First-principles data

Calculations on Pd3Te3Se (Cm) with r²SCAN+SOC (remark: doubtful: it includes the strain energy of another functional's geometry) yield a mixing energy relative to Pd₃Te₄ and Pd₃Se₄ in the C2/m structure of 9.540 meV per atom.